{"formula": "MnAu2Ga", "sg": "Fm-3m", "xc": "optPBE-vdW", "density of states within about 0.2 eV of the Fermi level [states/eV per atom]": 0.407, "mean Fermi velocity [10⁵ m/s]": 7.742, "spin polarisation near the Fermi level [%]": -20.11, "largest spin moment on one atom [μB]": 3.713}
{"formula": "Hg2SeS", "sg": "Cm", "xc": "HSE06", "remark": "doubtful: it includes the strain energy of another functional's geometry", "energy of mixing from HgSe and HgS in the P63mc structure [meV/atom]": 7.039}
{"formula": "CaAuAl2(001) surface", "sg": "Cmcm", "case": "3.5 Å thick film", "xc": "TM", "remark": "doubtful: it includes the strain energy of another functional's geometry", "surface energy [J/m²]": 1.5}
{"formula": "CaHfV2O8", "sg": "I-4m2", "case": "neutral vacant vanadium site (site 1 of 2), 36-atom host supercell, chemical potentials taken from the elemental phases", "xc": "r2SCAN", "formation energy [eV]": 13.4}
{"formula": "Ga2AlN2As", "sg": "Imm2", "xc": "HISS", "density of states within about 0.4 eV of the Fermi level [states/eV per atom]": 0.028}
{"formula": "Mg3Au4Zn(110) surface", "sg": "P4/mmm", "case": "4.6 Å thick film", "xc": "r2SCAN", "mean distance to the nearest neighbour [Å]": 2.738, "distance between the film's outermost nuclei [Å]": 2.622, "shortest distance between two atoms [Å]": 2.715}
{"formula": "HfPd14Al", "sg": "P4/mmm", "case": "neutral Pd vacancy (site 5 of 5), 32-atom cell", "xc": "MS-B86bl", "density of states within about 0.4 eV of the Fermi level [states/eV per atom]": 0.951}
{"formula": "Ru7Co3", "sg": "P-6m2", "xc": "PBEsol", "density of states within about 0.4 eV of the Fermi level [states/eV per atom]": 1.010, "spin polarisation near the Fermi level [%]": -4.70, "largest spin moment on one atom [μB]": 1.186}